First-principles data

We ran r²SCAN+U on the (110) face of Ca1 Mn1 O7 P2 (P-1) (outermost layer 2 O, subsurface Mn) and found that its filled surface states above valence top is 0.32 eV and its tensile surface stress averaged over directions is 1.4 N/m.

When Mo1 S2 (P63/mmc) is calculated with r²SCAN+rVV10, the exfoliation energy is 14.6 meV/Å², the exfoliation energy is 42 meV/atom, the exfoliation energy from a better stacking is 22.8 meV/Å² and the layer ionisation energy is 6.17 eV.

We ran r²SCAN with HSE06 band edges on B on Si's site in Al2Si2O7 (C2/c) (remark: further charges may be stable) and found that its emission width at 300 K (electron capture at charge 0) is 0.82 eV.

We ran r2SCAN on C on the O site complexed with Ta on the Hf site in monoclinic HfO2 (P21/c) (remark: C_O–Ta_Hf(+7) may not be converged; the host may rearrange around C_O–Ta_Hf(+5); C_O–Ta_Hf(+5) may not be converged) and found that its transition level above valence band (+7/+5) is 0.66 eV.

We ran r²SCAN+rVV10 with HSE06 band edges on K on Ba's site in Ba3SnTeS4 (Cmcm) (site 8f at 0 0.35 0.02) (remark: further charges may be stable) and found that its unpaired electrons (charge 0) is 1 and its unpaired electrons (charge -1) is 0.00.

When Au on Si's site next to interstitial vanadium (V, which isn't a vacancy) in diamond cubic Si (Fd-3m) is calculated with HSE06, the binding energy (positive if they attract) (Au_Si(0) + V_i(+2) → Au_Si–V_i(+2)) is 0.97 eV, the binding energy (positive if they attract) (Au_Si(0) + V_i(+1) → Au_Si–V_i(+1)) is 1.31 eV, the binding energy (positive if they attract) (Au_Si(-1) + V_i(+1) → Au_Si–V_i(0)) is 1.69 eV and the binding energy (positive if they attract) (Au_Si(-1) + V_i(0) → Au_Si–V_i(-1)) is 1.95 eV.

We ran r2SCAN on a randomly substituted solid solution of Al3InC3 (R-3m) and found that its volume is 12.8 Å³ per atom.

We ran r²SCAN+rVV10 with HSE06 band edges on Nb on the Te site in Se2 Te1 (R-3m) (optimal growth conditions for forming the defect) and found that its formation energy with Fermi level at valence band top (charge +1) is 0.03 eV and its formation energy with Fermi level at valence band top (charge 0) is 0.44 eV.

When I on the Te site in Cu2 Te3 Zr1 (C2/m) (4i site at (0.42, 0, 0.64), under the growth conditions most favorable for the defect) is calculated with r²SCAN+rVV10 with HSE06 band edges, the formation energy with Fermi level at valence band top (charge +1) is 0.82 eV and the formation energy with Fermi level at valence band top (charge 0) is 1.05 eV.

We ran HSE06 on Mg on B's site next to N on B's site in h-BN (P63/mmc) and found that its net spin moment (charge +2) is 1 μB, its net spin moment (charge +1) is 0 μB, its net spin moment (charge 0) is 1 μB and its net spin moment (charge -1) is 0 μB.

When Zr on Y's site in YOF (Pnma) is calculated with HSE06, the transition level above valence band (+1/0) is 5.34 eV and the transition level below conduction band (+1/0) is 1.31 eV.

When the (110) face of O7 Sb1 Y3 (Cmcm) (outermost layer half a layer of O, subsurface 3 O, from the bulk band edges) is calculated with r2SCAN, the electron affinity is 3.23 eV.

When O on the As site complexed with Te on the As site in Al1 As1 is calculated with r2SCAN (remark: the host may rearrange around O_As–Te_As(0)), the binding energy (positive if they attract) (O_As(-1) + Te_As(+1) → O_As–Te_As(0)) is 0.88 eV.

When the (10-10) surface of LaScRh2Ga2 (P-3m1) (ending in half a plane of LaSc over RhGa) is calculated with r2SCAN, the work function is 2.28 eV.

We ran r2SCAN on the (010) face of Cu2 Na2 S4 Zr1 (C2/m) (outermost layer Cu2 Na2 S4 Zr1, subsurface Cu2 Na2 S4 Zr1) and found that its outer atoms move out from slab middle (Na) is 0.67 Å, its outer atoms move out from slab middle (Cu) is -0.27 Å and its outer atoms move out from slab middle (Zr) is -0.35 Å.

When the (0001) face of Mg2 Sb2 Sr1 (P-3m1) (outermost layer Mg, subsurface Sb, from the bulk band edges) is calculated with r²SCAN+rVV10, the electron affinity is 2.73 eV.